Crystal	Space group	System	Theory	Remark	E − E(P3m1 order, 0% unlike pairs) [meV atom⁻¹]
In₃Ga₂AlSb₆	P3m1	P3m1 order with 12% unlike pairs	DFT-PBEsol	-	0.528
ordered InTe₀.₂₅Se₀.₅S₀.₂₅	P3m1	P3m1 order with 25% unlike pairs	DFT (LDA)	doubtful: it includes the strain energy of another functional's geometry	-0.640
TiSnSe₄	Pmc2₁	-	MACE-MPA-0 (machine-learned potential)	doubtful: it includes the strain energy of another functional's geometry	7.835